DFT results

Calculations on the point defect Hf_Ti^{0} in TiHf2N2O3 in Amm2 (48-atom supercell, referenced to the pure elements) with r²SCAN (remark: doubtful: two programs disagree under PBEsol) yield an E_f of -1.10 eV. Calculations on the point defect As_Ge in ordered Si0.5Ge0.25Sn0.25 in P-3m1 (1 out of 8) with HSE06 yield a calculated E_gap (HOMO-LUMO) of 0.000 eV. Calculations on Zn2PbCs2S4 (010) in C2/m (6.1 Å thick film) with HSE03+SOC yield a calculated minimum direct energy gap of 2.141 eV. Calculations on the point defect V_Cu^{0} in InCu2Mg in P63/mmc (supercell size: 32 atoms) with r²SCAN yield a D(E) averaged from about 0.4 eV below to about 0.4 eV above E_F of 0.305 states/eV per atom. With HSE06, we obtain for a (100) film of SnPd2Pt2 (film thickness ca. 9 Å, Miller indices {100} referred to the underlying tetragonal lattice) an E_vac − E_F of 4.83 eV. With PET-MAD-S 1.6+D3(BJ) (machine-learned potential), we obtain for ordered NaLiMg0.5Zn0.5Te2 in Cm a bulk modulus K of 28 GPa. With r2SCAN0, we obtain for the point defect As_P^{0} (site 2 of 2) in In3PAsSb in Pmm2 (supercell size: 24 atoms) a calculated maximum gap around the Fermi energy of 1.030 eV and a calculated E_gap (HOMO-LUMO) of 1.030 eV. Calculations on ZnTl2F4 (001) in I4/mmm (13.8 Å thick film) with r²SCAN yield an electron affinity (EA) of 2.01 eV. With MACE-MPA-0 (machine-learned potential), we obtain for Ni2Nb in Cmcm (remark: without LO-TO splitting) a highest phonon wavenumber at q = 0 (without LO–TO splitting) of 226 1/cm. With r2SCAN+D3(BJ), we obtain for the point defect S_Se (site 2 of 4) in Pt3TaSe8 in P-3m1 (1 out of 24) a lattice parameter along the a axis of 3.655 angstrom, a cell length c of 22.63 angstrom, a ⟨d⟩ from the doped site to its 3 NNs of 2.405 angstrom and a relative change in mean atomic volume of -0.421 %. With r²SCAN, we obtain for Al4PtPd11 in Amm2 a D(E) averaged from about 0.4 eV below to about 0.4 eV above E_F of 0.576 states/eV per atom. Calculations on Re substituting for Mn in MnFePtNi5 in Pmmm (1 in 4) with r²SCAN yield a substitutional energy of 1.64 eV. With PBEsol, we obtain for KLaCdF6 in P-6 a m_e* of 0.63 mₑ. With SOGGA, we obtain for CrNb3 (110) in Fm-3m (11.2 Å thick film) a D(E) averaged from about 0.2 eV below to about 0.2 eV above E_F of 1.172 states/eV per atom. Calculations on VNbB in I4/mmm with PET-OMat-S (machine-learned potential) yield a frequency of the lowest Γ-point optical mode (negative values denote imaginary frequencies) of 173.1 1/cm. With GW (G0W0 from r2SCAN), we obtain for ordered GaTe0.5S0.5 in P63mc a calculated minimum direct energy gap of 1.701 eV. Calculations on AlGa5N3As3 in P31m with PBEsol yield a D(E) averaged from about 0.4 eV below to about 0.4 eV above E_F of 0.151 states/eV per atom, a G_VRH of 42.04 GPa, a modulus of elasticity (Hill average) of 110.4 GPa, an elastic stiffness coefficient c11 of 145.6 GPa, an elastic stiffness coefficient c12 of 80.37 GPa and an elastic stiffness coefficient c13 of 56.46 GPa. Calculations on Al5RhIr4 in P4/mmm with r²SCAN yield a calculated E_g of 0.00 eV. With PET-OMat-S (machine-learned potential), we obtain for Hf4GeC2P in P-6m2 a G_VRH of 107.6 GPa, a modulus of elasticity (Hill average) of 264.7 GPa, an elastic stiffness coefficient c11 of 277.6 GPa, an elastic stiffness coefficient c12 of 93.45 GPa, an elastic stiffness coefficient c13 of 105.9 GPa and an elastic stiffness coefficient c33 of 310.3 GPa. With r²SCAN, we obtain for Pt4BaSi4 (100) in I4/m (4.2 Å thick film) a calculated E_g of 0.00 eV. With LDA, we obtain for the point defect F_i^{0} in MoScO4F in C2/m (28-atom supercell, referenced to the pure elements) (remark: doubtful: it includes the strain energy of another functional's geometry) an E_f of -0.68 eV. Calculations on Pd4Pt5Rh (110) in P4/mmm (7.8 Å thick film) with mBEEF yield a D(E) averaged from about 0.2 eV below to about 0.2 eV above E_F of 1.620 states/eV per atom. Calculations on the point defect Pd_Zn^{0} (site 3 of 3) in Ga3Zn4PdLa2 in P-4m2 (30-atom supercell, referenced to the pure elements) with PET-OMat-S (machine-learned potential) yield an E_f of -0.33 eV. Calculations on AuLaO in R-3m with PBEsol yield an elastic stiffness coefficient c13 of 76.77 GPa, an elastic stiffness coefficient c33 of 106.0 GPa, an elastic stiffness coefficient c44 of 51.19 GPa, a Poisson's ratio (Voigt–Reuss–Hill average) of 0.348, a longitudinal wave velocity of the polycrystalline aggregate of 3.751 km/s and a transverse wave speed c_T in a polycrystalline solid of 1.813 km/s.